Computed values

Calculations on valence-band holes in Sr<sub>3</sub>In<sub>2</sub>O<sub>6</sub> [I4/mmm] with r2SCAN+SOC yield a Seebeck coefficient S at room temperature and doping concentration 1e+18 cm⁻³ of 558 μV K⁻¹, a Seebeck coefficient S at room temperature and doping concentration 1e+19 cm⁻³ of 360 μV K⁻¹, a Seebeck coefficient S at room temperature and doping concentration 1e+20 cm⁻³ of 174 μV K⁻¹ and a Seebeck coefficient S at room temperature and doping concentration 1e+21 cm⁻³ of 40 μV K⁻¹.
With r2SCAN+SOC, we obtain for holes in PdSnS [Pca21] (remark: The undoped crystal's own electrons and holes change the coefficient by 10 μV/K or more up to 10¹⁹ per cm³ at 300 K, up to 10²⁰ at 600 K and up to 10²⁰ at 900 K, and the second set's often at heavier doping and lower temperature too. Those values, of which some even have their sign reversed, hang on the gap, and on giving electrons and holes the same relaxation time. r2SCAN usually makes a gap too narrow. HSE06 gives these bands a gap of 0.33 eV) a Seebeck coefficient S at room temperature and doping concentration 1e+18 cm⁻³ of 122 μV K⁻¹, a Seebeck coefficient S at room temperature and doping concentration 1e+19 cm⁻³ of 352 μV K⁻¹, a Seebeck coefficient S at room temperature and doping concentration 1e+20 cm⁻³ of 191 μV K⁻¹ and a Seebeck coefficient S at room temperature and doping concentration 1e+21 cm⁻³ of 61 μV K⁻¹.
With r2SCAN+SOC, we obtain for n-type carriers in AgTaO<sub>3</sub> [R-3c] a Seebeck coefficient S at room temperature and doping concentration 1e+18 cm⁻³ of -590 μV K⁻¹, a Seebeck coefficient S at room temperature and doping concentration 1e+19 cm⁻³ of -393 μV K⁻¹, a Seebeck coefficient S at room temperature and doping concentration 1e+20 cm⁻³ of -209 μV K⁻¹ and a Seebeck coefficient S at room temperature and doping concentration 1e+21 cm⁻³ of -70 μV K⁻¹.
Calculations on valence-band holes in Al<sub>2</sub>Se<sub>3</sub> [Cc] with HSE06+SOC yield a Seebeck coefficient S at room temperature and doping concentration 1e+18 cm⁻³ of 608 μV K⁻¹, a Seebeck coefficient S at room temperature and doping concentration 1e+19 cm⁻³ of 410 μV K⁻¹, a Seebeck coefficient S at room temperature and doping concentration 1e+20 cm⁻³ of 218 μV K⁻¹ and a Seebeck coefficient S at room temperature and doping concentration 1e+21 cm⁻³ of 66 μV K⁻¹.
With HSE06+SOC, we obtain for valence-band holes in Ca<sub>2</sub>Ta<sub>2</sub>O<sub>7</sub> [C2/m] a Seebeck coefficient S at room temperature and doping concentration 1e+18 cm⁻³ of 640 μV K⁻¹, a Seebeck coefficient S at room temperature and doping concentration 1e+19 cm⁻³ of 444 μV K⁻¹, a Seebeck coefficient S at room temperature and doping concentration 1e+20 cm⁻³ of 260 μV K⁻¹ and a Seebeck coefficient S at room temperature and doping concentration 1e+21 cm⁻³ of 137 μV K⁻¹.
Calculations on valence-band holes in InBF<sub>4</sub> [Pnma] with HSE06+SOC (remark: The holes are so heavy that they may hop rather than move in bands, which the calculation assumes) yield a Seebeck coefficient S at room temperature and doping concentration 1e+18 cm⁻³ of 816 μV K⁻¹, a Seebeck coefficient S at room temperature and doping concentration 1e+19 cm⁻³ of 618 μV K⁻¹, a Seebeck coefficient S at room temperature and doping concentration 1e+20 cm⁻³ of 420 μV K⁻¹ and a Seebeck coefficient S at room temperature and doping concentration 1e+21 cm⁻³ of 223 μV K⁻¹.
With r2SCAN+SOC, we obtain for n-type carriers in NH<sub>4</sub>Al(CO<sub>3</sub>)(OH)<sub>2</sub> [Pnma] a Seebeck coefficient S at room temperature and doping concentration 1e+18 cm⁻³ of -435 μV K⁻¹, a Seebeck coefficient S at room temperature and doping concentration 1e+19 cm⁻³ of -242 μV K⁻¹, a Seebeck coefficient S at room temperature and doping concentration 1e+20 cm⁻³ of -88 μV K⁻¹ and a Seebeck coefficient S at room temperature and doping concentration 1e+21 cm⁻³ of -37 μV K⁻¹.
Calculations on n-type carriers in HfSnS<sub>3</sub> [Pnma] with HSE06+SOC yield a Seebeck coefficient S at room temperature and doping concentration 1e+18 cm⁻³ of -562 μV K⁻¹, a Seebeck coefficient S at room temperature and doping concentration 1e+19 cm⁻³ of -365 μV K⁻¹, a Seebeck coefficient S at room temperature and doping concentration 1e+20 cm⁻³ of -180 μV K⁻¹ and a Seebeck coefficient S at room temperature and doping concentration 1e+21 cm⁻³ of -37 μV K⁻¹.
With HSE06+SOC, we obtain for holes in VN [I41md] a Seebeck coefficient S at room temperature and doping concentration 1e+18 cm⁻³ of 370 μV K⁻¹, a Seebeck coefficient S at room temperature and doping concentration 1e+19 cm⁻³ of 194 μV K⁻¹, a Seebeck coefficient S at room temperature and doping concentration 1e+20 cm⁻³ of 79 μV K⁻¹ and a Seebeck coefficient S at room temperature and doping concentration 1e+21 cm⁻³ of 24 μV K⁻¹.
Calculations on n-type carriers in ThAgPO [P4/nmm] with r2SCAN+SOC (remark: The undoped crystal's own electrons and holes change the coefficient by 10 μV/K or more up to 10¹⁸ per cm³ at 300 K, up to 10¹⁹ at 600 K and up to 10¹⁹ at 900 K, and the second set's often at heavier doping and lower temperature too. Those values hang on the gap, and on giving electrons and holes the same relaxation time. r2SCAN usually makes a gap too narrow. HSE06 gives these bands a gap of 0.30 eV) yield a Seebeck coefficient S at room temperature and doping concentration 1e+18 cm⁻³ of -192 μV K⁻¹, a Seebeck coefficient S at room temperature and doping concentration 1e+19 cm⁻³ of -135 μV K⁻¹ and a Seebeck coefficient S at room temperature and doping concentration 1e+20 cm⁻³ of -40 μV K⁻¹.
With r2SCAN+SOC, we obtain for valence-band holes in LiNbWO<sub>6</sub> [P-42<sub>1</sub>m] a Seebeck coefficient S at room temperature and doping concentration 1e+18 cm⁻³ of 622 μV K⁻¹, a Seebeck coefficient S at room temperature and doping concentration 1e+19 cm⁻³ of 424 μV K⁻¹, a Seebeck coefficient S at room temperature and doping concentration 1e+20 cm⁻³ of 232 μV K⁻¹ and a Seebeck coefficient S at room temperature and doping concentration 1e+21 cm⁻³ of 67 μV K⁻¹.
Calculations on valence-band holes in KBS<sub>2</sub> [R-3c] with HSE06+SOC yield a Seebeck coefficient S at room temperature and doping concentration 1e+18 cm⁻³ of 541 μV K⁻¹, a Seebeck coefficient S at room temperature and doping concentration 1e+19 cm⁻³ of 344 μV K⁻¹, a Seebeck coefficient S at room temperature and doping concentration 1e+20 cm⁻³ of 163 μV K⁻¹ and a Seebeck coefficient S at room temperature and doping concentration 1e+21 cm⁻³ of 39 μV K⁻¹.